First-principles data

With GGA-PBEsol, we obtain for rhombohedral Ba₃Mg₂In₇ (space group R3̄m) an elastic modulus C33 of 70.28 GPa, an elastic modulus C44 of 26.53 GPa, a Poisson's ratio (Hill) of 0.245, a polycrystalline longitudinal elastic wave velocity vl of 3.411 km/s, a transverse elastic wave velocity in the polycrystal of 1.982 km/s and a ΘD (elastic) of 214.6 K.
Calculations on an aluminum-on-zinc substitution in rhombohedral CaAu₂Zn₂Ga₂ (space group R3̄m) (1 in 8) with GGA-PBEsol yield an energy of substitution of -0.34 eV.
Calculations on a germanium-on-phosphorus substitution in monoclinic Mg₂Si₂PAs₃ (space group C2) (1 in 4) with DD-RSH-CAM yield a calculated gap between the highest occupied and lowest unoccupied levels of 0.920 eV, a total spin moment ms of the cell of 1 μB and a largest single-site spin moment (m_max) of 0.242 μB.
Calculations on the (101) surface of MoRu3Al2 (space group P4/mmm) (8.5 Å film) with HISS yield a N(E) within ~0.2 eV of EF of 0.467 states/eV per atom.
Calculations on the (110) surface of Pd2Au2Ag3 (space group C2/m) (11.0 Å film) with SCAN+rVV10 yield a vacuum work function of 4.93 eV.
With SevenNet-0 (machine-learned potential), we obtain for a palladium-on-platinum substitution (next to 8 Al and 2 Cu) in tetragonal RhPt₂CuAl₈ (space group P422) (1 in 4) an energy of substitution of 0.70 eV.
With PET-MAD-S 1.6 (machine-learned potential), we obtain for a neutral Mg vacancy in MgSc2In (space group Fm-3m) (32-atom cell, from the pure elements) an E_f of 0.69 eV.
Calculations on a neutral manganese-site vacancy (site 2 of 2) in rhombohedral LaMn₄Se₈ (space group R3̄m) (26-atom cell) with GGA-PBEsol yield a N(E) within ~0.4 eV of EF of 0.658 states/eV per atom, a spin polarisation near the Fermi level of -21.11 %, a total spin moment ms of the cell of 16.81 μB and a largest single-site spin moment (m_max) of 2.581 μB.
With r2SCAN+SOC, we obtain for La2AgF8 (space group C2/m) a N(E) within ~0.4 eV of EF of 0.248 states/eV per atom.
Calculations on Ca2Ni3GaSi4 (space group C222) with r2SCAN+rVV10 yield a N(E) within ~0.4 eV of EF of 0.380 states/eV per atom.
Calculations on tetragonal CrPd₁₂Sn₃ (space group P4/mmm) with GGA-PBEsol yield a N(E) within ~0.4 eV of EF of 0.653 states/eV per atom, a spin polarisation near the Fermi level of 34.37 % and a largest single-site spin moment (m_max) of 2.832 μB.
With r2SCAN+rVV10, we obtain for Ge substituting for Mn (next to 3 F and 3 S) in LiMn3S4F2 (space group P-3m1) (1 in 9) an energy of substitution of 1.68 eV.
With r²SCAN, we obtain for a neutral scandium-site vacancy (4-fold site) in monoclinic Sc₄BiS₂ (space group P2₁/m) (28-atom cell) a N(E) within ~0.4 eV of EF of 0.559 states/eV per atom.
With HSE, we obtain for the (100) surface of SrMgSn (space group Pnma) (4.0 Å film) (remark: doubtful: it includes the strain energy of another functional's geometry) a γ_surf of 0.83 J m-2.
With r2SCAN+SOC, we obtain for triclinic Ta₃WMo₈ (space group P1) a N(E) within ~0.4 eV of EF of 0.459 states/eV per atom.
Calculations on a neutral silver-site vacancy in triclinic AgGaBr₂I₂ (space group P1) (30-atom cell, from the pure elements) with AM05 (remark: doubtful: it includes the strain energy of another functional's geometry) yield an E_f of 1.18 eV.